Simulation summary

- m-hafnium(IV) oxide, As_O center, charge +2, spin 1/2, on the O site with 3 Hf at a mean 2.08 Å, about C1 symmetry, nucleus: O with 1 As at 1.91 Å and 3 Hf at 2.19 to 2.21 Å, 1.91 Å from the atom with the most spin: HSE06 (remark: this charge is never the stable one) Fermi contact hyperfine coupling a_iso of ¹⁷O -21.8 MHz, ¹⁷O anisotropic HFCC A_aniso (A∥ = A_iso + 2A_aniso) -10.5 MHz, nuclear quadrupole coupling constant of ¹⁷O -4.43 MHz, electric field gradient asymmetry parameter 0.21, integrated spin magnetization in the atom's Voronoi volume 0.061 electrons, atomic s spin population ρs (PAW sphere) 0.003 electrons
- alpha-quartz silicon(IV) oxide, Cr_Si center, charge +1, spin 1/2, about C2 symmetry, nucleus: O with 1 Si at 1.67 Å and 1 Cr at 1.68 Å, 1.68 Å from the atom with the most spin, mean of 2 alike: PBEsol on HSE06 geometries Fermi contact hyperfine coupling a_iso of ¹⁷O 0.16 MHz, ¹⁷O anisotropic HFCC A_aniso (A∥ = A_iso + 2A_aniso) -10.4 MHz, nuclear quadrupole coupling constant of ¹⁷O -3.83 MHz, integrated spin magnetization in the atom's Voronoi volume 0.039 electrons
- α-Al2O3 (space group R-3c), C on Al's site next to a vacancy of Al, charge +3, spin 5/2, about C1 symmetry, nucleus: O with 3 Al at 1.89 to 2.00 Å, with the most spin, mean of 3 alike: DD-PBE0 on HSE06 geometries Fermi contact hyperfine coupling a_iso of ¹⁷O -12.4 MHz, ¹⁷O anisotropic HFCC A_aniso (A∥ = A_iso + 2A_aniso) -25.2 MHz, nuclear quadrupole coupling constant of ¹⁷O -13.1 MHz, integrated spin magnetization in the atom's Voronoi volume 0.830 electrons